Computed values

## Gd4Pt3Bi4 (space group P-43m)
r2SCAN meta-GGA results
bulk modulus B_0: 79 GPa

## zircon-type terbium chromate(V)
DFT (PBE) results
bulk modulus B_0: 125 GPa

## HfZrNi2 (space group Pmma)
r2SCAN meta-GGA results
bulk modulus B_0: 155 GPa

## UOs2P2 (space group I4/mmm)
r2SCAN meta-GGA results
bulk modulus B_0: 195 GPa

## Ti3CN (space group Imm2)
r2SCAN meta-GGA results
bulk modulus B_0: 200 GPa

## Sc3Pt4In (space group R-3m)
r2SCAN meta-GGA results
bulk modulus B_0: 146 GPa

## Li2CuSiO4 (space group I-42m)
r2SCAN meta-GGA results
bulk modulus B_0: 107 GPa

## TaRe (space group Pm-3m)
DFT (PBE) results
bulk modulus B_0: 284 GPa